With optB86b-vdW, we obtain for SnSSe(S-Sn-Se)/PtSe2, halfway between AbC AcB and AbC BaC, SnSSe on top and its atoms listed from the bottom (sites lettered from the bottom, anions in capitals, strained to a common lattice) (remark: not checked against measurements; rough, as the gap is nearly or fully closed; sensitive to the choice of valence shells) an energy relative to AbC AcB stacking of 12.94 meV per unit cell and an interlayer spacing between the facing atomic planes of 3.032 Å.